Calculated properties

crystal & space group & method & formation energy [eV per atom] \\
\hline
GaPbBO4 & Pnma & PBEsol & -2.0 \\